{"formula": "(2×1)-reconstructed Si0.5Ge0.5(100) surface with each dimer atom terminated by one hydrogen atom", "case": "etch step (*Si)Ge(OH)3 + H2O(g) + H2O(g) → *SiH + Ge(OH)4(g) + H2O(g) (H2O breaking the last Ge-Si back bond, with a second H2O as the proton's relay; once the site has reacted with 2 H2O), four-coordinate Ge site, Ge-O = 1.78/1.79/1.80 Å and Ge-Si = 2.40 Å in the initial state, 2.40 Å bond dissociates, 1.22 nm² periodic cell", "xc": "r2SCAN+rVV10", "remark": "may include the relief of strain in an etched pit; one random arrangement of the alloy", "change in outward dipole moment per cell after the reaction step and removal of any gaseous product, relative to the surface before the step [e Å]": -0.04}
{"formula": "a (111) superlattice of rock-salt MgO and ZnO", "case": "1 and 1 cation planes in turn, stress-free, space group R-3m", "xc": "PBEsol", "remark": "not checked against measurements", "minimum Γ-point optical phonon wavenumber (16-atom cell, without LO/TO splitting) [1/cm]": 132, "highest optical phonon frequency at q = 0 (16-atom cell, no non-analytical correction) [1/cm]": 537}
{"formula": "Cl-covered Si(001)-2×1", "case": "neutral N atom on Si's site, 2.36 nm² cell", "xc": "HSE06-D3(BJ)//r2SCAN+rVV10", "remark": "r2SCAN+rVV10 missed its lab check; includes a rearrangement of the surface; other bonds change too; the dopant has lost some of that site's bonds", "E(top layer) − E(layer 9) [eV]": -0.70}
{"formula": "tetragonal NbAl3", "sg": "I4/mmm", "case": "tI8 D0₂₂, stretched along [111] under uniaxial stress", "xc": "r²SCAN", "remark": "past the first instability in r2SCAN", "ρv² of the slowest elastic wave at 15% elongation [GPa]": 22.6}